Computed values

crystal & symmetry & method & remark & alloy formation enthalpy from the P4mm parent compounds Sr$_{2}$Cu$_{2}$SSeF$_{2}$ and Sr$_{2}$Cu$_{2}$OSeF$_{2}$ [meV/atom] \\
\hline
Sr4Cu4SOSe2F4 & I4mm & GGA-PBEsol & doubtful: the cell and its end members may not have kept one structure & 2.481 \\